DFT results

compound, space group, system, functional, remark, result
ordered Ga0.25Al0.75Sb, P3m1, "V_Sb⁰ (site 1 of 4), simulation box of 32 atoms", HSE06, doubtful, total magnetic moment per cell 0.500 Bohr magnetons; largest single-site spin moment (m_max) 0.037 Bohr magnetons
Hf4Zr3C2N5, P1, "neutral Hf vacancy (site 1 of 4), 42-atom cell", r2SCAN, -, D(E) averaged from about 0.4 eV below to about 0.4 eV above EF 0.213 states/eV per atom
Sc5Co2As, Fmmm, "neutral Co vacancy, 32-atom cell", r2SCAN, -, D(E) averaged from about 0.4 eV below to about 0.4 eV above EF 0.901 states/eV per atom
CdIn2S2Se2, C2, "Pb_In (site 1 of 2), site fraction 1/10", r2SCAN, -, total magnetic moment per cell 1 Bohr magnetons; largest single-site spin moment (m_max) 0.173 Bohr magnetons
Cs2NiH4(100) slab, I4/mmm, 15.2-Å-thick slab, HSE06, -, calculated smallest direct gap 2.686 eV
Ba3BiAsS8, P3m1, -, MS1, -, V/N 29.4 Å³ per atom
PbZnSeTe, -, "In_Pb in a sheet, site fraction 1/9", r2SCAN, -, cell length a 4.260 Å; vertical height h between the lowest and highest atoms 5.057 Å; average bond length at the dopant site (4 nearest neighbors) 2.689 Å; relative change in area per atom -0.306 %
ordered In0.75Ga0.25P0.5Sb0.5(11-20) slab, R3m, 8.6-Å-thick slab, LDA, -, conduction band minimum below the vacuum level 4.08 eV